With r2SCAN+rVV10, we obtain for the band of the wag of GeH2 bonded to Ge and Si (one mode per cell) at the reacting site after the step Ge2H6(g) → Ge2H5* + H* (at neighbouring atoms of two dimers in one row (bare Si and bare Si)) on clean Si(001)-2×1 (2.4 nm² cell) (remark: the product may have lower forms) a harmonic frequency of 598 cm-1 and a harmonic frequency ω of the deuterated analog (D for H) of 430 cm-1.